Simulation summary

Formula & Case & Method & Remark & Reaction energy without zero-point or thermal corrections [eV] & Gibbs reaction energy at 200 °C, all gases at 1 bar each [eV] & Gibbs reaction energy at 300 °C, all gases at 1 bar each [eV] & Gibbs reaction energy at 400 °C, all gases at 1 bar each [eV] \\
\hline
5 MoOCl4(g) + 3 SiCl4(g) + 21 H2(g) → Mo5Si3(s) + 32 HCl(g) + 5 H2O(g) & - & rev-vdW-DF2 & this method missed its lab check, putting depositions too far uphill & 9.80 & 4.21 & 2.85 & 1.53 \\
the reaction 5 TiCpCl3(g) + 27 SiHCl3(g) → Ti5Si3(s) + 24 SiCl4(g) + 5 CpH(g) + 11 H2(g) & - & r2SCAN+rVV10//rev-vdW-DF2 & this method missed its lab check, putting depositions too far uphill & 7.51 & 4.83 & 4.36 & 3.90 \\
reaction W((CH3)3CN)2(N(CH3)2)2(g) + CH3CH2OH(g) → W(s) + 2 CH3NCH2(g) + CH3CHO(g) + 2 CH3CN(g) + 4 CH4(g) & - & RPBE//rev-vdW-DF2 & this method missed its lab check, putting depositions too far uphill & 1.78 & -4.03 & -5.09 & -6.14 \\
the reaction Ru(acac)2(CO)2(g) + Al(CH3CH(CH2)CH3)3(g) → RuAl(s) + 9/2 CH3C(CH2)CH3(g) + 6 CO(g) + 5/2 H2(g) & acac: acetylacetonate & optB88-vdW//rev-vdW-DF2 & this method missed its lab check, putting depositions too far uphill & 7.84 & -1.26 & -2.92 & -4.56 \\
the reaction 1/2 ZrSi2(s) + SiH2I2(g) → 2 Si(s) + 1/2 ZrI4(g) + H2(g) & - & r2SCAN+rVV10//rev-vdW-DF2 & this method missed its lab check, putting depositions too far uphill & -0.48 & -0.68 & -0.72 & -0.76 \\
reaction Cu(hfac)(cod)(g) + 1/2 SiH(CH3)3(g) → Cu(s) + 1/2 Si(CH3)3(OC(CF3)(CHC(CF3)(O)))(g) + 1/2 Hhfac(g) + cod(g) & Hhfac: hexafluoroacetylacetone (enol), cod: 1,5-cyclooctadiene, hfac: hexafluoroacetylacetonate & RPBE//rev-vdW-DF2 & this method missed its lab check, putting depositions too far uphill & -0.37 & -0.83 & -0.93 & -1.02 \\
reaction Hf(N(CH3)2)4(g) + 1/3 Si3H8(g) → HfSi(s) + 4 CH3NCH2(g) + 10/3 H2(g) & - & r2SCAN+rVV10//rev-vdW-DF2 & this method missed its lab check, putting depositions too far uphill & 5.34 & 0.87 & 0.09 & -0.70 \\
the reaction 6 Mo2N(s) + (CH3)2NNH2(g) → 2 Mo2C(s) + 8 MoN(s) + 4 H2(g) & - & optB88-vdW//rev-vdW-DF2 & not checked against measurements & -3.21 & -5.23 & -5.47 & -5.71 \\
reaction Co(EtCp)2(g) + 28 N2O(g) → Co(s) + 14 CO2(g) + 9 H2(g) + 28 N2(g) & - & RPBE//rev-vdW-DF2 & this method missed its lab check, putting depositions too far uphill & -65.45 & -82.87 & -85.91 & -89.03 \\
heterogeneous reaction Ti(C6H6)2(gas) + 2 SiHCl3(gas) + 20 H2(gas) → TiSi2(solid) + 12 CH4(gas) + 6 HCl(gas) & - & r2SCAN+rVV10//rev-vdW-DF2 & this method missed its lab check, putting depositions too far uphill & -11.28 & -6.55 & -6.13 & -5.65 \\
reaction 5 Ni(CH2CHCH2)Cp(g) + 8 AlCl3(g) + 29/2 H2(g) → Ni5Al3(s) + 5 AlCp(g) + 5 C2H2(g) + 5 CH4(g) + 24 HCl(g) & - & rev-vdW-DF2 & this method missed its lab check, putting depositions too far uphill & 26.56 & 18.20 & 16.46 & 14.76 \\
the reaction CoCp2(g) + 2 SiH2I2(g) → CoSi2(s) + 2/3 CpH(g) + 10/3 C2H2(g) + 5/3 H2(g) + 2 I2(g) & - & rev-vdW-DF2 & this method missed its lab check, putting depositions too far uphill & 7.55 & 4.17 & 3.54 & 2.90 \\
reaction MoCp2Cl2(g) + 5/7 (CH3)3CNH2(g) → Mo(s) + 16/7 CpH(g) + 5/7 CH3CN(g) + 2 HCl(g) & - & rev-vdW-DF2 & this method missed its lab check, putting depositions too far uphill & 3.49 & 0.57 & 0.05 & -0.46 \\
the reaction Ti(N(CH3)2)4(g) → Ti(s) + 4 HCN(g) + 2 H2(g) + 4 CH4(g) & - & optB88-vdW//rev-vdW-DF2 & this method missed its lab check, putting depositions too far uphill & 6.93 & -0.12 & -1.39 & -2.64 \\
reaction IrCp(CO)2(g) → Ir(s) + 5/2 C2H2(g) + 2 CO(g) & - & r2SCAN+rVV10//rev-vdW-DF2 & this method missed its lab check, putting depositions too far uphill & 6.79 & 3.85 & 3.30 & 2.75 \\
reaction Ru(PhEt)(chd)(g) + 1/2 O2(g) → Ru(s) + PhEt(g) + C6H6(g) + H2O(g) & PhEt: ethylbenzene, chd: 1,3-cyclohexadiene & rev-vdW-DF2 & this method missed its lab check, putting depositions too far uphill & -3.41 & -4.65 & -4.90 & -5.15 \\
conversion of one Pt(CH3)2(CO)2(g) with 2 NH3(g) to Pt(s), releasing 2 HCN(g), 2 CO(g) and 5 H2(g) & - & r2SCAN+rVV10//rev-vdW-DF2 & this method missed its lab check, putting depositions too far uphill & 6.31 & 1.62 & 0.88 & 0.13 \\
reaction 5 HfN(s) + Hf(N(CH3)2)3Cp(g) → 2 Hf3N4(s) + 21/4 C(s) + 23/4 CH4(g) & - & rev-vdW-DF2 & this method missed its lab check, putting depositions too far uphill & -6.93 & -9.89 & -10.41 & -10.92 \\
reaction ZrCpCl3(g) + 2 [AlCl3]2(g) + 13/2 H2(g) → ZrAl3(s) + AlCl3(g) + CpH(g) + 12 HCl(g) & - & r2SCAN+rVV10//rev-vdW-DF2 & this method missed its lab check, putting depositions too far uphill & 16.11 & 12.86 & 12.19 & 11.54 \\
reaction 2 Ni(PF3)4(g) + 27 [Al(CH3)2Cl]2(g) + 57/2 H2(g) → Ni2Al3(s) + 24 Al(CH3)2F(g) + 27 Al(CH3)Cl2(g) + 33 CH4(g) + 8 PH3(g) & - & r2SCAN+rVV10//rev-vdW-DF2 & this method missed its lab check, putting depositions too far uphill & -1.62 & -29.41 & -35.31 & -41.02 \\
reaction 2 Ni(iPr-dad)2(g) + 3/2 SiHCl3(g) → Ni2Si(s) + 2 iPr-dad(g) + 1/2 SiCl4(g) + 2 CH3CHCH2(g) + 2 CH2CCH2(g) + 4 HCN(g) + 7/2 H2(g) + 5/2 HCl(g) & iPr-dad: 1,4-diisopropyl-1,4-diazabutadiene & r2SCAN+rVV10//rev-vdW-DF2 & this method missed its lab check, putting depositions too far uphill & 14.48 & 2.76 & 0.66 & -1.43 \\
reaction Rh(CH2CHCHCH2)Cp(g) + 47/6 O3(g) → Rh(s) + 9 CO2(g) + 11/2 H2O(g) & - & rev-vdW-DF2 & this method missed its lab check, putting depositions too far uphill & -60.32 & -63.64 & -64.41 & -65.17 \\
reaction 12 HfCpCl3(g) + 4 NH3(g) → Hf3N4(s) + 9 HfCl4(g) + 12 CpH(g) & - & optB88-vdW//rev-vdW-DF2 & this method missed its lab check, putting depositions too far uphill & 7.88 & 3.70 & 3.01 & 2.36 \\
reaction Sc(Me-amd)Cp2(g) + 3/2 SiCl4(g) → ScSi(s) + 1/2 SiCl2(g) + 7 C2H2(g) + N2(g) + 5 HCl(g) & Me-amd: N,N'-dimethylacetamidinate & optB88-vdW//rev-vdW-DF2 & this method missed its lab check, putting depositions too far uphill & 23.33 & 13.90 & 12.20 & 10.49 \\
reaction Ru(Me-amd)2(CO)2(g) + 6 AlH3(N(CH3)3)(g) → RuAl6(s) + 6 N(CH3)3(g) + 4 HCN(g) + 2 CO(g) + 8 H2(g) + 4 CH4(g) & Me-amd: N,N'-dimethylacetamidinate & optB88-vdW//rev-vdW-DF2 & this method missed its lab check, putting depositions too far uphill & 3.99 & -7.65 & -9.87 & -12.09 \\
the reaction Ni(acac)2(g) + SiCl4(g) + 5 H2(g) → NiSi(s) + 2 CH2CHCHCCH2(g) + 4 HCl(g) + 4 H2O(g) & acac: acetylacetonate & rev-vdW-DF2 & this method missed its lab check, putting depositions too far uphill & 5.17 & 2.43 & 1.82 & 1.22 \\
the reaction MoO2Cl2(g) + Si2Cl6(g) + 6 H2(g) → MoSi2(s) + 8 HCl(g) + 2 H2O(g) & - & r2SCAN+rVV10//rev-vdW-DF2 & this method missed its lab check, putting depositions too far uphill & 3.40 & 2.20 & 1.89 & 1.58 \\
reaction 7 CoSi(s) + Co(iPr-amd)2(g) → 4 Co2Si(s) + Si3N4(s) + 15/2 C(s) + 17/2 CH4(g) & iPr-amd: N,N'-diisopropylacetamidinate & rev-vdW-DF2 & this method missed its lab check, putting depositions too far uphill & -9.92 & -15.03 & -15.94 & -16.82 \\
reaction 4 Pt(s) + Si2H6(g) → 2 Pt2Si(s) + 3 H2(g) & - & rev-vdW-DF2 & not checked against measurements & -4.59 & -5.55 & -5.73 & -5.91 \\
reaction Co(tmeda)Cl2(g) + 5/3 AlI3(g) → CoAl(s) + 2/3 AlCl3(g) + 1/2 C2H4(g) + 2 HCN(g) + 5/2 I2(g) + 3 CH4(g) & tmeda: tetramethylethylenediamine & rev-vdW-DF2 & this method missed its lab check, putting depositions too far uphill & 3.80 & -0.89 & -1.75 & -2.60 \\
reaction W((CH3)3CN)2(N(CH3)2)2(g) + 2 SiCl4(g) + 5 H2(g) → WSi2(s) + 2 CH3C(CH2)CH3(g) + 2 CH3NCH2(g) + 8 HCl(g) + 2 NH3(g) & - & rev-vdW-DF2 & this method missed its lab check, putting depositions too far uphill & 7.65 & 2.77 & 1.79 & 0.81 \\
reaction 2 Ru(Me-amd)2(CO)2(g) + 3 SiH3CH3(g) → Ru2Si3(s) + 4 CH3NCCH2(g) + 3/2 C2H2(g) + 4 HCN(g) + 4 CO(g) + 27/2 H2(g) & Me-amd: N,N'-dimethylacetamidinate & rev-vdW-DF2 & this method missed its lab check, putting depositions too far uphill & 20.40 & 3.13 & 0.16 & -2.84 \\